Calculated properties

crystal & symmetry & system & method & remark & result & experiment \\
\hline
orthorhombic SiGe7 & Amm2 & C incorporated on the Ge sublattice (C_Ge) (site 4 of 5), 1 in 28 & HSEsol & - & theoretical energy of the lowest unoccupied state relative to the highest occupied state 0.093 eV & - \\
trigonal SnGeSSe3 & P3m1 & under -1.6% of biaxial strain in the (0001) plane & PBE+D3(BJ) & - & theoretical energy of the lowest unoccupied state relative to the highest occupied state 0.027 eV & - \\
trigonal Ge5Si7 & P3m1 & neutral Ge monovacancy (V_Ge) (site 1 of 5), 36-atom cell & DFT-PBE & doubtful: the moment doesn't fit the electron count, so bands are partly filled on this k-mesh & theoretical energy of the lowest unoccupied state relative to the highest occupied state 0.000 eV & - \\
trigonal GeSi2 & P3m1 & In incorporated on the Ge sublattice (In_Ge) (site 2 of 2), 1 in 8 & DFT-PBEsol & - & theoretical energy of the lowest unoccupied state relative to the highest occupied state 0.000 eV & - \\
monoclinic As2Te3 & C2/m & neutral native Te interstitial (Te_i), 30-atom cell & PBE+D3(BJ) & doubtful & theoretical energy of the lowest unoccupied state relative to the highest occupied state 0.000 eV & - \\
diamond-cubic Ge & Fd-3m & B at a substitutional site (B_Ge), 1 in 54 & DFT-PBE & - & theoretical energy of the lowest unoccupied state relative to the highest occupied state 0.000 eV & - \\
monoclinic NbP2 & C2/m & neutral P monovacancy (V_P) (4-fold site), 36-atom cell & DFT-PBE & - & theoretical energy of the lowest unoccupied state relative to the highest occupied state 0.000 eV & - \\
orthorhombic Si2CN4 & Aea2 & neutral N on the C site (N_C), 28-atom cell & HSE06@PBE & - & theoretical energy of the lowest unoccupied state relative to the highest occupied state 2.362 eV; net spin magnetisation per cell 1 Bohr magnetons; largest on-site spin moment 0.155 Bohr magnetons & - \\
monoclinic Ge3Si & P2/m & - & DFT-PBE & - & theoretical energy of the lowest unoccupied state relative to the highest occupied state 0.021 eV & - \\
trigonal SnGe & P3m1 & - & DFT-r2SCAN & - & theoretical energy of the lowest unoccupied state relative to the highest occupied state 0.000 eV & - \\
orthorhombic SiSn & Pmm2 & As incorporated on the Sn sublattice (As_Sn) (site 3 of 4), 12.5% As & DFT-PBE & - & theoretical energy of the lowest unoccupied state relative to the highest occupied state 0.000 eV & - \\
triclinic SnGeSi10 & P1 & neutral interstitial H (H_i), 24-atom cell & GFN1-xTB (tight binding) & - & theoretical energy of the lowest unoccupied state relative to the highest occupied state 0.000 eV & - \\
tetragonal HfZrSi2O8 & I-4 & P incorporated on the O sublattice (P_O) (site 1 of 2), 1 in 16 & PBE0 & - & theoretical energy of the lowest unoccupied state relative to the highest occupied state 2.504 eV; net spin magnetisation per cell 1 Bohr magnetons; largest on-site spin moment 0.297 Bohr magnetons & - \\
tetragonal NbP & I4_1md & neutral Nb on the P site (Nb_P), under +1% of biaxial strain in the (001) plane, 36-atom cell & DFT-PBEsol & - & theoretical energy of the lowest unoccupied state relative to the highest occupied state 0.000 eV & - \\
trigonal Hf2ZrSe6 & P-3m1 & - & PBE+D3(BJ) & - & theoretical energy of the lowest unoccupied state relative to the highest occupied state 0.138 eV & - \\
hexagonal WMoS4 & P-6m2 & neutral native Mo interstitial (Mo_i), under -3% of biaxial strain in the (0001) plane, 24-atom cell & DFT-PBE & - & theoretical energy of the lowest unoccupied state relative to the highest occupied state 0.000 eV & - \\
tetragonal Hg3SeTe2 & I-4m2 & As incorporated on the Se sublattice (As_Se), 1 in 5 & DFT-PBEsol & - & theoretical energy of the lowest unoccupied state relative to the highest occupied state 0.000 eV & - \\
monoclinic In4AlSb5 & Cm & Pb incorporated on the In sublattice (Pb_In) (site 1 of 4), 1 in 12 & DFT-PBEsol & - & theoretical energy of the lowest unoccupied state relative to the highest occupied state 0.000 eV & - \\
marcasite-type RuTe2 & Pnnm & Fe substituting for Ru, 1 in 8 & DFT-PBE & doubtful & theoretical energy of the lowest unoccupied state relative to the highest occupied state 0.196 eV; theoretical largest energy gap near the Fermi level 0.210 eV & undoped RuTe2 (phase not stated): band gap = 0.25 eV (thermal gap) \\
2H-MoS2 & - & Sc incorporated on the Mo sublattice (Sc_Mo), 1 in 8 & PBE0 & doubtful: the moment doesn't fit the electron count, so bands are partly filled on this k-mesh & theoretical energy of the lowest unoccupied state relative to the highest occupied state 0.000 eV; net spin magnetisation per cell 2.5 Bohr magnetons; largest on-site spin moment 0.538 Bohr magnetons & - \\
zinc-blende InAs & F-43m & Pb substituting for In, 1 in 16 & DFT-PBE & - & theoretical energy of the lowest unoccupied state relative to the highest occupied state 0.000 eV & - \\
monoclinic Ca2AuN & P2_1/m & - & DFT-PBEsol & - & theoretical energy of the lowest unoccupied state relative to the highest occupied state 0.000 eV & - \\
hexagonal Li3Bi & P6_3/mmc & neutral Li monovacancy (V_Li) (11-fold site), 24-atom cell & PBEsol+D3(BJ) & - & theoretical energy of the lowest unoccupied state relative to the highest occupied state 0.000 eV & - \\
tetragonal Mg3Zn3S2Se4 & P-4m2 & Fe incorporated on the Zn sublattice (Fe_Zn) (next to 2 S and 2 Se), 16.7% Fe & LAK & - & theoretical energy of the lowest unoccupied state relative to the highest occupied state 0.918 eV & - \\
tetragonal Cu2ZnGeTe4 & I-4 & Co incorporated on the Cu sublattice (Co_Cu) (site 1 of 2), under +0.8% of biaxial strain in the (001) plane, 25% Co & PBE0 & - & theoretical energy of the lowest unoccupied state relative to the highest occupied state 0.000 eV; net spin magnetisation per cell 2 Bohr magnetons; largest on-site spin moment 2.065 Bohr magnetons & - \\
trigonal Hf5S6Se4 & P3m1 & Y incorporated on the Hf sublattice (Y_Hf) (site 4 of 5), 1 in 15 & PBE+D3(BJ) & - & theoretical energy of the lowest unoccupied state relative to the highest occupied state 0.000 eV & - \\
orthorhombic Sn2CSi5 & Cmm2 & neutral Sn monovacancy (V_Sn), 32-atom cell & DFT-r2SCAN & - & theoretical energy of the lowest unoccupied state relative to the highest occupied state 0.000 eV & - \\
trigonal Te & P3_121 & neutral interstitial Cu (Cu_i), 27-atom cell & PBE+D3 & - & theoretical energy of the lowest unoccupied state relative to the highest occupied state 0.000 eV & - \\
trigonal In2Ga2SSe3 & P3m1 & Pb incorporated on the In sublattice (Pb_In) (site 1 of 2), 12.5% Pb & PBE+D3(BJ) & doubtful: the moment doesn't fit the electron count, so bands are partly filled on this k-mesh & theoretical energy of the lowest unoccupied state relative to the highest occupied state 0.000 eV & - \\
monoclinic HfZrSe4 & P2_1/m & P incorporated on the Se sublattice (P_Se) (next to 2 Hf and 1 Zr), 12.5% P & DFT (LDA) & - & theoretical energy of the lowest unoccupied state relative to the highest occupied state 0.000 eV & - \\
trigonal Sn3SSe2 & P-3m1 & - & DFT (LDA) & - & theoretical energy of the lowest unoccupied state relative to the highest occupied state 0.057 eV & - \\
LiBeAs & P4/nmm & neutral As vacancy, 48-atom cell & B3LYP & - & theoretical energy of the lowest unoccupied state relative to the highest occupied state 0.000 eV & - \\